{"formula": "V2CaSr2O8", "sg": "Cm, monoclinic", "xc": "DFT (PBEsol)", "mixing enthalpy with respect to C2/m Ca3V2O8 and C2/m Sr3V2O8 [meV/atom]": 4.840}